Simulation summary

crystal; symmetry; case; theory; nearest-neighbour Cr–N distance, charge state +1 [Å]; off-center displacement of Cr (charge state +1) [Å]; nearest-neighbour Cr–N distance, charge state 0 [Å]; off-center displacement of Cr (charge state 0) [Å]; nearest-neighbour Cr–N distance, charge state -1 [Å]; off-center displacement of Cr (charge state -1) [Å]
ordered In0.125Al0.875N; Cm, No. 8; chromium at the indium position (CrIn), ordered alloy; DD-RSH-CAM; 1.85; 0.03; 1.94; 0.05; 2.04; 0.04